Simulation summary

Calculations on an orthorhombic Ca3SiO(100)/trigonal Si3N4(10-10) heterostructure with r2SCAN+rVV10 with HSE06 band edges yield a valence offset (film less substrate) of 2.61 eV and a conduction offset (film less substrate) of -2.98 eV.

Calculations on an orthorhombic AgCuS(001)/cubic GaAs(111)B heterostructure, fit 3 with r2SCAN+rVV10 with HSE06 band edges yield a valence offset (film less substrate) of 0.215 eV and a conduction offset (film less substrate) of 0.0383 eV.